Simulation summary

Q: What does scalar-relativistic Hartree-Fock give for a pair of neutral S and Ga atoms in vacuum (lowest electronic state found, relative to the separate atoms) (remark: not checked against measurements)?
A: The potential energy of interaction with the atoms 1.8 Å apart is -0.892 eV and the potential energy of interaction with the atoms 2 Å apart is -1.877 eV.

Task: estimate the LC-ωPBE-D3(BJ)/SMD//B3LYP-D4 with no outer waters result for the aqueous conversion of [WF6(H2O)] (capped trigonal prismatic, singlet) to [WF6(H2O)2] (dodecahedral, singlet) (balanced by liquid water) (remark: not checked against measurements).
Answer: ΔG° at 25 °C 22.2 kJ/mol

Task: estimate the r²SCAN result for layered hexagonal (held flat) AlN with Gd on 16.7% of the cation sites (stress-free, one quasi-random Al40Gd8N48 cell) (remark: not checked against measurements).
Answer: cell length a 3.420 Å and cell length c 4.401 Å

Q: What does ωB97M-V/SMD//B3LYP-D4 give for the aqueous cleavage of the Si-B bond of Si(OH)3-BH3⁻ (a cluster model of boron-doped silicon) by OH⁻ (3 further explicit waters, etchant at 1 mol/L, dissociative path) (remark: this method missed its lab check; continuum solvation is poor at so high a charge)?
A: The largest free energy barrier at 25 °C measured from the reactants or any preceding minimum is 138.3 kJ/mol, the log10 of the per-bond transition state theory rate in s⁻¹ at 25 °C in 1 M etchant is -11.4 and the log10 k_Eyring (second order, per bond, k in L mol⁻¹ s⁻¹, dilute limit, 25 °C) is -11.4.

Task: estimate the PBEsol + Landauer transport result for the asymmetric 75° grain boundary (1 -4 2)/(-1 0 6) in L10 TiAl (remark: the same calculation in r2SCAN missed its lab check on pure metals' clean boundaries; a form of nearly equal energy has another resistance; without spin, though a magnetic state lies lower).
Answer: specific resistance 2.23 fΩ m², mean electron reflection probability for incidence from the (1 -4 2) grain 67.2 %, mean electron reflection probability for incidence from the (-1 0 6) grain 61.9 % and areal Landauer conductance 0.2894 ×10¹⁵ S/m²

Task: estimate the ωB97M(2)//PBE0-D3(BJ) result for the gas-phase reaction AlCl2(hfac) → AlCl2 + hfac (hfac: hexafluoroacetylacetonato) (remark: not checked against measurements).
Answer: enthalpy of bond dissociation at 298 K 573.4 kJ/mol

Q: What does rev-vdW-DF2 give for Si/Ti-terminated Ti5Si3(0001) with adsorbed SiClN(CH3)2 (remark: this method missed its lab check; the program warned about an electronic state; some starts fell apart, so it may be short-lived)?
A: The formation energy, gas references CH4, NH3, SiH4, HCl and H2 is -1.87 eV.

Q: What does optB88-vdW//rev-vdW-DF2 give for the reaction CH3CH2CH2CH3* → CH3CH2CH2CH2* + H* on Al-terminated RuAl(100) (remark: the same calculation in rev-vdW-DF2 missed its lab check)?
A: The E_TS − E_IS, with the adsorbed reactant as initial state is 1.54 eV and the transition-state energy relative to the gas-phase reactant is 1.08 eV.

Q: What does rev-vdW-DF2 give for CH3C(CH2)NCHC adsorbed on Ni-terminated δ-Ni2Si(100) (axes b < a < c) (remark: the surface itself rearranges)?
A: The q_ads (Bader) is -1.51 e, the ΔΦ_ads at an area of 1.05 nm² per adsorbate is -0.84 eV and the highest harmonic wavenumber of the adsorbate is 3120 1/cm.

Q: What does LAK on r²SCAN geometries give for an O atom (bonded to 1 Ga and 2 Zn; to 1 In, 1 Ga and 2 Zn without the defect; 2.96 Å from the defect) at interstitial H (charge -1; as H on metal; nearest metals Zn at 1.6 Å, Zn at 1.7 Å, Zn at 2.9 Å, In at 2.9 Å and Ga at 3.0 Å) in a-In–Ga–Zn–O with cation ratio In:Ga:Zn = 5:1:3 (remark: such values missed their lab check; a learned potential made the glass; usually not the lowest form at this charge)?
A: The ¹⁷O C_Q is -2.10 MHz.

Task: estimate the RPBE//r²SCAN+rVV10 result for the removal of one surface atom as ZnCl2(g) on Cl-substituted, OH-terminated amorphous InGaZnO4 (rearranged, 1.7 OH nm⁻² replaced) (1.16 nm² cell) (remark: not checked against measurements; an upper bound; one patch of a glass that a learned potential made).
Answer: ΔE_removal at the most favorable site found, with any ligands drawn from the surface 2.83 eV

Task: estimate the LAK on r²SCAN geometries result for an O atom (bonded to 2 Ga and 1 Zn at 1.90 to 1.96 Å) in a-In–Ga–Zn–O with cation ratio In:Ga:Zn = 1:2:1 (defect-free, quenched sample 1) (remark: such values missed their lab check; a learned potential made the glass).
Answer: ¹⁷O C_Q -5.08 MHz

Q: What does r²SCAN+rVV10 give for Ba/W co-substituted Pca2₁ ZrO2 (Ba on 6.25% of cation sites, W on 6.25% of cation sites) (stress-free, one quasi-random Zr28Ba2W2O64 cell)?
A: The mean Ba charge state from Bader partitioning, positive for electron loss is 1.55 e, the mean Zr charge state from Bader partitioning, positive for electron loss is 2.68 e, the mean W charge state from Bader partitioning, positive for electron loss is 3.12 e and the mean O charge state from Bader partitioning, positive for electron loss is -1.32 e.

Task: estimate the RPBE//rev-vdW-DF2 result for SiF2I2* -> SiFI2* + F* on PtSi(011) with Si termination, in the b < a < c setting (remark: a lower path, on which other bonds change too, may exist; further bonds break past the saddle; the reactant is unbound in this method, so this means little).
Answer: E_TS − E_IS, with the adsorbed reactant as initial state 0.79 eV

Q: What does HSE give for nitrogen vacancy near the SiO2/GaN(1-100) interface (0.6 Å into the GaN from interface 2, at a site bonded to 3 Ga + 1 Si) (remark: one site in one model; the defect moves or rebonds away from this site; includes a wider rearrangement of the stack; not converged with the cell's size; this method missed its lab check)?
A: The effective correlation energy U for defect charge q = +2 is -0.59 eV and the effective correlation energy U for defect charge q = +1 is 2.16 eV.

Q: What does r²SCAN give for H interstitial in amorphous In-Ga-O (In:Ga = 1:2) (180-atom sample no. 3) (remark: a learned potential made the glass; the activation energy is too high, to judge by measurements)?
A: The minimax barrier for long-range diffusion starting at the lowest-energy site, charge state +1 is 1.11 eV.

Q: What does rev-vdW-DF2//r²SCAN+rVV10 give for tricarbonyl(cycloheptatriene)molybdenum adsorbed on a full inhibitor layer of ethanol (bound by EtOH → C2H5O* + ½ H2; 5.9 per nm²), less one molecule per cell, on clean Mo(110) (1.54 nm² cell) (remark: not checked against measurements; it binds more strongly between the inhibitors; the reference layer relaxed to a lower form)?
A: The energy change on adsorption of the intact molecule (negative if bound) is -0.50 eV.

Q: What does r²SCAN+rVV10 give for one Cd atom on free-standing graphene with a four-atom vacancy (one C plus its three nearest neighbours removed) whose 6 rim atoms each carry one H (remark: not checked against measurements; assumes that the spin changes freely)?
A: The ΔE‡ for passage through the sheet, relative to the landing site is 2.49 eV.

Q: What does r²SCAN give for an extra Li atom in amorphous Si4O5N2 (charge 0, mean over cells' lowest sites) (remark: a learned potential made the glass; charge or spin leaves the guest in some cells)?
A: The Li Bader charge is 0.92 e and the total spin moment M_tot is 1 μ_B.

Task: estimate the ωB97X-D3(BJ) result for gaseous LiMe⁺ (doublet, cation of: methyllithium).
Answer: zero-point vibrational energy (ZPVE) 0.876 eV, smallest harmonic wavenumber 247 1/cm and max. harmonic vib. freq. 3255 1/cm

Q: What does PBE0-D3(BJ) give for the gas-phase reaction Zr(OH)(OMe)3 → Zr(OMe)3 + OH (remark: not checked against measurements)?
A: The enthalpy of bond dissociation at 298 K is 502.3 kJ/mol and the reaction entropy at 298 K and 1 bar is 142 J/(mol K).

Task: estimate the transition-state theory on r²SCAN+rVV10 result for the reaction O-H* + Hf(MeCp)2Me(OMe) → O-Hf(MeCp)2(OMe)* + CH4 (Hf(MeCp)2Me(OMe) = methoxo(methyl)bis(methylcyclopentadienyl)hafnium) on methylated amorphous SiO2 with 2.8 Si-CH3/nm² and 1.4 OH/nm² (model of SiOCH) (1.45 nm² cell, gas at 10 Pa) (remark: this method missed its lab check on sticking probabilities; one patch of a glass that a learned potential made; the slab may have a lower form; with estimated vibrations).
Answer: common logarithm of the net per-site reaction rate in s⁻¹ at 150 °C, competition from other reactions ignored 0.1, common logarithm of the net per-site reaction rate in s⁻¹ at 250 °C, competition from other reactions ignored -0.5, common logarithm of the net per-site reaction rate in s⁻¹ at 350 °C, competition from other reactions ignored -0.9 and common logarithm of the net per-site reaction rate in s⁻¹ at 450 °C, competition from other reactions ignored -1.2

Q: What does r²SCAN on r²SCAN+rVV10 geometries give for an S atom (bonded to C, and to Si and Ni of the surface) of intact adsorbed COS on clean NiSi(010) (Pnma setting, b the shortest axis) (coverage 0.89 per nm²) (remark: the thin slab distorts; the surface is metastable, as it has a lower form)?
A: The net Bader charge of the sulfur atom in the ground state is -0.33 e, the net Bader charge of the core-ionized sulfur atom, core-hole charge included is -0.33 e and the increase in the adsorbate's Bader electron population with the core hole (an overestimate of the charge transfer) is 0.80.

Task: estimate the HSE result for N on O's site near the interface of amorphous SiO2 on amorphous InGaZnO4 (model 2) (1.8 Å into the amorphous SiO2 from interface 1) (remark: one site in one model; one charge is only metastable; includes a wider rearrangement of the stack; this method missed its lab check).
Answer: thermodynamic transition level ε(+3/+2) relative to the valence band maximum of amorphous InGaZnO4 -0.44 eV